Task: estimate the a dielectric-dependent hybrid with spin–orbit coupling result for the junction between CaSnO3 and PbTiO3 (substrate: GdScO3(001)).
Answer: valence band lineup (CaSnO3 measured from PbTiO3) -1.89 eV, computed band gap E_g of CaSnO3 4.95 eV and computed band gap E_g of PbTiO3 2.42 eV

Task: estimate the r2SCAN+rVV10 result for Nb6CN2 (P312).
Answer: formation energy per atom -0.96 eV/atom

Task: estimate the r2SCAN+rVV10 with HSE06 band edges result for Fm-3m LiF(100) on top of Pa-3 SrN2O6(100).
Answer: valence band lineup (LiF measured from SrN2O6) -0.699 eV and conduction band lineup (LiF measured from SrN2O6) 5.37 eV

Q: What does r2SCAN+rVV10 with HSE06 band edges give for P42/mnm GeO2(100) on I-42d CuBS2(101)?
A: The valence band lineup (GeO2 measured from CuBS2) is -3.34 eV and the conduction band lineup (GeO2 measured from CuBS2) is -2.33 eV.

Q: What does a dielectric-dependent hybrid with spin–orbit coupling give for the junction between KNbO3 and BaTiO3 (substrate: PbHfO3(001))?
A: The valence band lineup (KNbO3 measured from BaTiO3) is 0.0341 eV, the computed band gap E_g of KNbO3 is 2.68 eV and the computed band gap E_g of BaTiO3 is 3.01 eV.

Q: What does r2SCAN+rVV10 give for the Cm AlGa3N4(010) [wurtzite (11-20)]/Cm ScAl3N4(010) [wurtzite (11-20)] interface?
A: The W_sep is 4.45 J/m², the shortest film–substrate distance is 1.87 Å and the interface dipole barrier is 1.19 eV.

Q: What does r2SCAN+rVV10 give for the Fm-3m ScS(100)/P213 PdGa(100) interface?
A: The W_sep is 1.32 J/m², the shortest film–substrate distance is 2.53 Å and the Φ(ScS) − Φ(PdGa) is -1.73 eV.

Task: estimate the r2SCAN+rVV10 result for the F-43m InSb(110)/P-4m2 HgCdTe2(100) [zincblende (110)] interface, fit 2.
Answer: W_sep 0.892 J/m², shortest film–substrate distance 2.78 Å and interface dipole barrier -0.0553 eV